DFT results

aluminum vacancy diffusion along the Σ3(112)[1-10] STGB in CsCl-structured RhAl / DFT-PBEsol (remark: not checked against measurements) / segregation energy from the same defect in bulk RhAl (negative if bound) 0.17 eV